Computed values

Q: What does DFT-r2SCAN give for the (0001) surface of Sc15VFeRu8Pt7 (R3m)?
A: The surface energy is 1.99 J/m2.

Task: estimate the DFT-HSE06 result for Ge2SiS6 (Ibam).
Answer: calculated band gap 2.72 eV

Q: What does r2SCAN+rVV10 give for CaY2Th4Se12 (P-31m, #162)?
A: The formation energy is -2.00 eV/atom.

Task: estimate the DFT-r2SCAN result for the (20-23) surface of Mg2Cu3Ge (P63/mmc).
Answer: surface energy 1.29 J/m2